Computed values

At the SevenNet-0 (machine-learned potential) level, KTiF5 (Immm) shows a lowest zone-center optical phonon frequency (negative if imaginary) of -52.98 cm⁻¹.
According to GGA-PBEsol, GeZr (No. 63) (+3% biaxial strain in the (001) plane, other dimensions held) has a lowest zone-center optical phonon frequency (negative if imaginary) of 87.79 cm⁻¹.
According to r²SCAN, CsGaSe2-mC16 (on the lattice of CsAlSe2) has a lowest zone-center optical phonon frequency (negative if imaginary) of 29.92 cm⁻¹, a ⟨ε∞⟩ of 3.973 and a long-wavelength refractive index n∞ averaged over polarisation directions of 1.993.
According to GGA-PBEsol, MgCd3O4 (Pmmm) has a lowest zone-center optical phonon frequency (negative if imaginary) of 75.54 cm⁻¹.
According to r²SCAN+D4, CsH2N (No. 11) has a lowest zone-center optical phonon frequency (negative if imaginary) of 34.87 cm⁻¹, a ⟨ε∞⟩ of 2.778 and a long-wavelength refractive index n∞ averaged over polarisation directions of 1.667.
At the r²SCAN level, C4SiTaV2 (No. 156) (+2% biaxial strain in the (10-10) plane, other dimensions held) shows a lowest zone-center optical phonon frequency (negative if imaginary) of 80.58 cm⁻¹.
According to r²SCAN, CsHO (Cmc21) (on the lattice of FrHO) has a lowest zone-center optical phonon frequency (negative if imaginary) of 43.07 cm⁻¹, a ⟨ε∞⟩ of 2.646 and a long-wavelength refractive index n∞ averaged over polarisation directions of 1.627.
According to HSE12s, CaAuAlSi2 (I-4m2) has a lowest zone-center optical phonon frequency (negative if imaginary) of -129.4 cm⁻¹.